At the rev-vdW-DF2//r2SCAN+rVV10 level, the etch step (*F)(*NH)AlF2 → the surface without it + AlF3(g) (AlF3 leaving; once the site has reacted with 3 HF) on AlN(10-10) (clean surface) (0.93 nm² surface cell) (remark: not checked against measurements; the initial surface has a lower form) shows a reaction energy to separated products of 2.56 eV. At the rev-vdW-DF2 level, the reaction Al(CH3CH(CH2)CH3)2(iPr-amd)* → Al(CH3CH(CH2)CH3)2* + iPr-amd* on Al/Cu-terminated θ-CuAl2(101) (iPr-amd: N,N'-diisopropylacetamidinate) (remark: this method puts whole depositions too far uphill) shows a ΔrE for separately adsorbed species of -0.18 eV. According to RPBE//rev-vdW-DF2, the step HCOOH* + Cl* → HCOO* + HCl* on Ir(111) with a preadsorbed Cl coverage of 7.8 nm⁻² (surface cell area 1.03 nm²) (remark: not checked against measurements; the search may have missed a lower arrangement of the layer) has a ΔrE for separately adsorbed species of 0.51 eV. At the r2SCAN+rVV10//rev-vdW-DF2 level, the reaction of adsorbed MoI4 with adsorbed SiI3 to adsorbed MoI3 and adsorbed SiI4 on Mo/Si-terminated tetragonal MoSi2(110) (remark: this method puts whole depositions too far uphill) shows a ΔrE for separately adsorbed species of 1.40 eV. According to rev-vdW-DF2 on r2SCAN+rVV10 geometries, the reaction Al-N + H2 → Al-H + H-N of one molecule with one Al-N bond in Al3O3N (amorphous) (Al–N 1.97 Å, one bond taken as typical, target Al linked to 3 O and 2 N, outgoing N linked to 4 Al at 88°/98°/124° to the bond) (remark: the same calculation in r2SCAN+rVV10 missed its lab check on reaction energies; a learned potential made the glass; other bonds change too; the search is unsure in glasses with a metal) has a product-state energy with the free molecule plus empty glass as the zero of energy (negative = more stable) of 2.12 eV. According to RPBE//r2SCAN+rVV10, the reaction Br* + H* → HBr (ligand's removal by adsorbed hydrogen; following HBr → Br* + H*) on bare Ta(110) (1.23 nm² cell) (remark: not checked against measurements) has a reaction energy to the separated products of 3.04 eV. At the optB88-vdW//rev-vdW-DF2 level, bond cleavage in HCOOH* yielding CHOH* and O* on the (211) facet of Rh after preadsorption of 1.7 C5H4Et per nm² (surface cell area 1.78 nm²) (remark: not checked against measurements) shows a ΔrE for separately adsorbed species of -0.34 eV. At the RPBE//rev-vdW-DF2 level, the reaction Al(dmap)Cl* → Al(dmap)* + Cl* on Al/Cu-terminated η2-CuAl(001) (axes b < c < a) (dmap: 1-dimethylamino-2-propoxide) (remark: this method puts whole depositions too far uphill) shows a ΔrE for separately adsorbed species of 0.00 eV. According to HSE06-D3(BJ)//r2SCAN+rVV10, the reaction O-H* + WF6 → O-WF5* + HF (first ligand exchange) on monoclinic HfO2(-111) with hydroxyl coverages of 2.3 OH/nm² (terminal) and 2.3 OH/nm² (bridging) (1.31 nm² surface cell) (remark: not checked against measurements; a surface atom is also pulled from its site; other bonds change too) has a net reaction energy including product desorption, from separated reactants to separated products of -2.30 eV. At the optB88-vdW//rev-vdW-DF2 level, the reaction Hf(NH2)(Cp)* → Hf(Cp)* + NH2* on Hf/N-terminated HfN(100) (remark: this method puts whole depositions too far uphill) shows a ΔrE for separately adsorbed species of 1.18 eV. At the rev-vdW-DF2 level, the reaction Ru(Me-amd)2* + H* → Ru(Me-amd)* + HMe-amd* on Al/Ru-terminated RuAl(110) (HMe-amd: N,N'-dimethylacetamidine, Me-amd: N,N'-dimethylacetamidinate) (remark: this method puts whole depositions too far uphill) shows a ΔrE for separately adsorbed species of 0.92 eV. At the r2SCAN+rVV10 level, the etch step (*Si)GeCl3 + H(g) → *Si• + GeHCl3(g) (H• breaking the last Ge-Si back bond, from the Ge side; once the site has reacted with 2 Cl2) on chlorine-passivated Si0.5Ge0.5(100)-2×1 surface with a single Cl bonded to every dimer atom (at a site with one Ge that starts bonded to Cl at 2.18, Cl at 2.18, Cl at 2.20, Cl at 2.77 and Si at 2.53 Å, whose 2.53 Å bond breaks, 1.22 nm² cell) (remark: not checked against measurements; includes the strain of a crowded layer; may include the relief of strain in an etched pit; one random arrangement of the alloy; other bonds change too) shows a reaction energy ΔEr (free reactants → free products) of -3.55 eV. At the optB88-vdW//rev-vdW-DF2 level, Pt(cyclo-CH2CH2CHCHCH2CHCHCH)(CH3)2* → Pt(CH3)2* + cyclo-CH2CH2CHCHCH2CHCHCH* on Pt(111) (remark: this method puts whole depositions too far uphill; an adsorbate's ring lies on the surface, and has nearly left its metal) shows a ΔrE for separately adsorbed species of -0.30 eV. At the rev-vdW-DF2 on r2SCAN+rVV10 geometries level, the reaction Al-O + H2 → Al-H + H-O of one molecule with one Al-O bond in HfAl2O5 (amorphous) (typical-bond average, N = 3) (remark: the same calculation in r2SCAN+rVV10 missed its lab check on reaction energies; a learned potential made the glass; the search is unsure in glasses with a metal; many such bonds gave no path; at some sites the attacked bond doesn't fully break) shows a product-state energy with the free molecule plus empty glass as the zero of energy (negative = more stable) of 1.86 eV. At the r2SCAN+rVV10//rev-vdW-DF2 level, the reaction N2O* → NO* + N* on Ru(0001) precovered with 1.3 dmbd per nm² (1.59 nm² cell, dmbd: 2,3-dimethylbutadiene) (remark: not checked against measurements) shows a ΔrE for separately adsorbed species of -2.33 eV. According to r2SCAN+rVV10//rev-vdW-DF2, SiCl3OH* splitting into SiCl3* and OH* on the (112) facet of tetragonal WSi2, Si-terminated, with 12.9 O per nm² preadsorbed (surface cell area 1.24 nm²) (remark: not checked against measurements; the surface itself rearranges; it may split as it lands; the layer rearranges into a higher form than its reference, and a lower one may exist; may include a further rebuilding of the surface) has a ΔrE for separately adsorbed species of -0.29 eV. According to RPBE//rev-vdW-DF2, the reaction Al(N(CH3)2)3* + Ni(tmeda)Cl2* → Al(N(CH3)2)3Cl* + Ni(tmeda)Cl* on Al-terminated Ni2Al3(10-11) (tmeda: tetramethylethylenediamine) (remark: this method puts whole depositions too far uphill) has a ΔrE for separately adsorbed species of 0.03 eV. According to HSE06-D3(BJ)//r2SCAN+rVV10, the reaction SiCl3* + H* → SiCl2* + HCl(g) (elimination from an adsorbed fragment; the group's Cl leaves with the other site's H, and its Si atom bonds to that site) at neighbouring atoms of two dimers in one row (Ge-SiCl3 and Ge-H) on Ge(001)-(2×1):H surface, apart from the reacting sites (2.56 nm² surface cell) (remark: not checked against measurements) has a reaction energy to the separated products of 1.92 eV, a reaction energy ΔE before by-product desorption, products adsorbed of 1.59 eV and a desorption energy of the gas-phase product of 0.33 eV. According to rev-vdW-DF2 on r2SCAN+rVV10 geometries, the reaction Si-O + H2 → Si-H + H-O of one molecule with one Si-O bond in low-density amorphous SiO2 network (breaking one 1.62 Å bond, chosen for its low saddle-point energy, between an attacked Si with 4 O ligands and a leaving O linking 2 Si at an angle of 129°) (remark: the same calculation in r2SCAN+rVV10 missed its lab check on reaction energies; the glass is a bond-switching model) has a product-state energy with the free molecule plus empty glass as the zero of energy (negative = more stable) of 1.30 eV. According to rev-vdW-DF2 on r2SCAN+rVV10 geometries, the reaction Hf-N + HCl → Hf-Cl + H-N of one molecule with one Hf-N bond in Hf2Si2O5N2 (amorphous) (at one 2.17 Å bond picked as typical, with the attacked Hf bonded to 3 N and 5 O, and the leaving N to 1 Si and 3 Hf at angles of 90°, 109° and 125° to the bond) (remark: the same calculation in r2SCAN+rVV10 missed its lab check on reaction energies; a learned potential made the glass; other bonds change too; the search is unsure in glasses with a metal; the molecule falls apart with no barrier; the attacked bond doesn't fully break) has a product-state energy with the free molecule plus empty glass as the zero of energy (negative = more stable) of 1.60 eV. At the RPBE//r2SCAN+rVV10 level, the reaction SiH2Cl2(g) → SiH2Cl* + Cl* (dissociative adsorption; SiH2Cl goes to the N atom and Cl to the In atom) at two bonded surface atoms (bare In and bare N) on bare InN(10-10) (1.61 nm² surface cell) (remark: not checked against measurements) shows a reaction energy with the separated reactants as the zero of energy, to the product of -2.01 eV. According to RPBE//rev-vdW-DF2, CH3N(CH2)CH2* → CH3N(CH)CH2* + H* on the Al-terminated NiAl(100) surface (remark: not checked against measurements) has a ΔrE for separately adsorbed species of 0.03 eV. At the r2SCAN+rVV10 level, the reaction O-H* + Ga(NMe2)3 → O-Ga(NMe2)2* + HNMe2 (first ligand exchange) on bixbyite-structure In2O3(111) surface hydroxylated with 3.4 bridge-bonded OH per nm² (1.78 nm² surface cell) (remark: not checked against measurements; the path is probably at a poor site) shows a net reaction energy including product desorption, from separated reactants to separated products of -2.09 eV and an energy change from separated reactants to products still adsorbed on the surface of -1.92 eV. According to RPBE//rev-vdW-DF2, the reaction Si3H8* → SiH3SiH2* + SiH3* on Ni/Si-terminated NiSi(111) precovered with 6.9 Cl per nm² (1.16 nm² cell) (remark: not checked against measurements; an adsorbed state may be short-lived) has a ΔrE for separately adsorbed species of -0.12 eV.